1. amorphous InGaZnO4 with a low mass density of 5.24 g cm⁻³, O atom (bonded to 1 In, 1 Ga and 1 Zn; to 2 In, 1 Ga and 1 Zn without the defect; 3.74 Å from the defect) at interstitial H (charge -1; as H on metal; nearest metals In at 1.9 Å, In at 2.1 Å, Ga at 3.1 Å, Ga at 3.1 Å and Zn at 3.4 Å): r2SCAN (remark: such values missed their lab check; a learned potential made the glass; usually not the lowest form at this charge) oxygen-17 quadrupolar coupling C_Q -2.74 MHz, quadrupole asymmetry parameter η 0.68
2. quartz (SiO2) (space group P3221), Ar_i: HSE06 shortest Ar–O separation, defect charge 0 2.57 Å